compound; case; theory; remark; initial-state ΔBE(O 1s) vs. the O mean in the defect-free film [eV]; O 1s BE shift (initial state only, same atom, defective minus pristine) [eV]
amorphous InGaZnO4 with a low mass density of 5.24 g cm⁻³; "O atom (neighbours Ga at 1.85 Å (which has 4 O), Ga at 1.90 Å (5 O), In at 2.09 Å (3 O); 3.79 Å from the defect) at an O vacancy holding one H (charge -1; as H on metal; the missing O was bonded to 2 In and 2 Zn; nearest metals In at 1.5 Å, In at 2.1 Å, Zn at 2.5 Å, Zn at 2.6 Å and Ga at 3.9 Å)"; r2SCAN meta-GGA; "not checked against measurements; a learned potential made the glass; metals trap two of the electrons, and in HSE06 such forms are almost never as stable as charge +1; without the cell's charged background, about 0.2 eV higher per unit of positive charge; with the core hole its sign may differ"; -0.42; -1.54
amorphous InGaO_x (In/Ga = 3/1); "O atom (bonded to 2 In and 1 Ga; 2.77 Å from the defect) at an O vacancy holding one H (charge +1; as H on metal; the missing O was bonded to 1 In and 2 Ga; nearest metals Ga at 1.7 Å, In at 2.2 Å, Ga at 2.4 Å, Ga at 2.7 Å and Ga at 3.5 Å)"; r2SCAN meta-GGA; "not checked against measurements; a learned potential made the glass; without the cell's charged background, about 0.2 eV higher per unit of positive charge; with the core hole its sign may differ"; -0.52; 0.08